r2SCAN+rVV10 run on SiOCH, modeled as methylated amorphous SiO2 with 2.8 Si-CH3 and 1.4 OH per nm², reaction O-H* + Ta(NMe2)5 → O-Ta(NMe2)4* + HNMe2 (Ta(NMe2)5 = pentakis(dimethylamido)tantalum) at a full inhibitor layer of bis(dimethylamino)dimethylsilane (bound by SiMe2(NMe2)2 + H* → SiC4H12N* + C2H7N; 0.7 per nm²), supercell area of 1.45 nm² (remark: not checked against measurements; from a constrained structure, not a true saddle; one patch of a glass that a learned potential made; the slab may have a lower form) finished: energy of the transition state with respect to the separated reactants = 0.34 eV, ΔE‡ (from the adsorbed state) = 1.09 eV, shift of the transition-state energy by the inhibitor, inhibited less uninhibited surface, each at its best site = 1.22 eV